{"compound": "hexagonal CaPt3CuB", "space_group": "P6/mmm, #191", "method": "SevenNet-0 (machine-learned potential)", "arithmetic mean of the Voigt and Reuss shear moduli [GPa]": 39.27, "VRH Young's modulus [GPa]": 108.2, "C11 [GPa]": 201.5, "C12 [GPa]": 122.9, "C13 [GPa]": 119.2, "C33 [GPa]": 209.0}
{"compound": "orthorhombic MnNi5Cu6", "space_group": "Immm, #71", "method": "r2SCAN", "maximum first-shell Ni–neighbour separation r_max [angstrom]": 2.555}
{"compound": "orthorhombic Lu2SeO5", "space_group": "Aem2, #39", "method": "r²SCANh", "computed smallest direct gap [eV]": 4.241}
{"compound": "Ba2Au3", "space_group": "R-3m", "method": "LDA", "DOS within ~0.2 eV of EF [states/eV per atom]": 0.500}
{"compound": "rhombohedral NiGe3S2Te2", "space_group": "R-3m, #166", "method": "r2SCAN", "DOS within ~0.2 eV of EF [states/eV per atom]": 0.544}
{"compound": "CsCdAs3O6", "space_group": "R3", "method": "r2SCAN", "CBM effective mass [m0]": 0.90}
{"compound": "tetragonal ZnY2Cu2", "space_group": "P4/mbm, #127", "method": "r2SCAN", "atomic volume [Å^3/atom]": 20.0}
{"compound": "Ga5N3PAs", "space_group": "Imm2", "method": "PET-MAD-S 1.6 (machine-learned potential)", "formation enthalpy [eV/atom]": -0.37}
{"compound": "orthorhombic PtNi7", "space_group": "Cmmm, #65", "system": "+1.6% biaxial strain parallel to (001)", "method": "PBEsol", "DOS within ~0.2 eV of EF [states/eV per atom]": 1.632, "spin polarization ratio near the Fermi energy [%]": -76.37, "highest spin magnetic moment among all atomic sites [μB]": 0.661, "strain energy [meV atom⁻¹]": 4.475, "direction-averaged in-plane stress σip (positive for tension) [GPa]": 3.927}
{"compound": "cyclododecasulfur (S)", "system": "+2.4% biaxial strain parallel to (010)", "method": "rev-vdW-DF2", "strain energy [meV atom⁻¹]": 1.448, "direction-averaged in-plane stress σip (positive for tension) [GPa]": 0.451}
{"compound": "tetragonal FeNi4Zn3", "space_group": "P4/mmm, #123", "method": "BEEF-vdW", "DOS within ~0.2 eV of EF [states/eV per atom]": 0.561, "spin polarization ratio near the Fermi energy [%]": -38.31, "highest spin magnetic moment among all atomic sites [μB]": 2.786}
{"compound": "cubic WPd12", "space_group": "Im-3, #204", "method": "PET-OMat-S (machine-learned potential)", "arithmetic mean of the Voigt and Reuss shear moduli [GPa]": 44.06, "VRH Young's modulus [GPa]": 120.9, "C11 [GPa]": 233.7, "C12 [GPa]": 119.1, "C44 [GPa]": 36.93, "Hill-averaged Poisson ratio": 0.372}